* Hf9Si9C16P2 (Cm), middle pair: DFT (PBEsol) (remark: doubtful) interaction energy of the pair (negative for attraction) 2.174 eV
* In8O11N (P1), pair in the middle configuration: r²SCAN+rVV10 (remark: doubtful: it includes the strain energy of another functional's geometry) interaction energy of the pair (negative for attraction) 0.199 eV
* B11SiAs2 (Cm), pair in the middle configuration: DFT (PBEsol) (remark: doubtful: the reference from which the result counts may be unsound) interaction energy of the pair (negative for attraction) 1.084 eV
* Sr3In6PbAs5 (P-62m), pair in the middle configuration: DFT-LDA (remark: doubtful: it includes the strain energy of another functional's geometry) interaction energy of the pair (negative for attraction) -0.204 eV
* Sc9Al9S2N16 (P31m), far pair: DFT-LDA (remark: doubtful: it includes the strain energy of another functional's geometry) interaction energy of the pair (negative for attraction) -0.281 eV
* Mo9B5P (Amm2), middle pair: PET-OMAD-S (machine-learned potential) interaction energy of the pair (negative for attraction) -0.280 eV
* Y4Sc2In2SN7 (I4mm), pair in the middle configuration: DFT-LDA (remark: doubtful: it includes the strain energy of another functional's geometry) interaction energy of the pair (negative for attraction) 1.030 eV
* Si6ON7 (Pm), pair in the middle configuration: r2SCAN meta-GGA (remark: doubtful: it includes the strain energy of another functional's geometry) interaction energy of the pair (negative for attraction) -2.048 eV
* Ge4CoSi11 (Cm), far pair: DFT (PBEsol) (remark: doubtful: the reference from which the result counts may be unsound) interaction energy of the pair (negative for attraction) -0.285 eV
* Ga3Al9O16N2 (P1), pair in the middle configuration: r²SCAN+D3(BJ) (remark: doubtful: it includes the strain energy of another functional's geometry) interaction energy of the pair (negative for attraction) 0.179 eV